* gaseous GeHFCl, name: chlorofluorogermyl radical: ωB97M-V//ωB97X-D3(BJ) ΔE_relax (cation, neutral geometry → cation geometry) -1.19 eV, ΔE for anion relaxation from the neutral equilibrium structure -0.80 eV